First-principles data

rev-vdW-DF2 predicts that a sheet of CdI2-type FeBr2 in P-3m1 (1 layer) has a nearest-neighbor distance averaged over all atoms of 2.602 Å, a z_max − z_min of the atomic positions of 3.021 Å and an a of 3.670 Å.
GGA-PBE predicts that a neutral copper vacancy in ordered CuGa0.5Al0.5O2 in P-3m1, trigonal (32-atom supercell) has a mean outward displacement of first-shell atoms from the defect site of 0.055 Å and a displacement d_max of the most displaced host atom of 0.060 Å.